HSE06 run on AlCoMn2 in F-43m, Ge-on-Co substitution (Ge_Co), 1 in 8 (remark: doubtful: the run may have ended in a false, metastable or unconverged electronic or spin state) finished: cell spin magnetic moment = 69 μB, largest atomic spin magnetic moment = 3.953 μB
r2SCAN+D3(BJ) run on NiAs-type aluminum arsenide, Mg-on-Al substitution (Mg_Al), 1 in 18 finished: density of states within about 0.4 eV of the Fermi energy = 0.255 states/eV per atom
r2SCAN run on BaTeS2 in P4mm finished: density of states within about 0.4 eV of the Fermi energy = 0.169 states/eV per atom
HSE06 run on ZnCa3 in Cmcm finished: density of states within about 0.4 eV of the Fermi energy = 0.821 states/eV per atom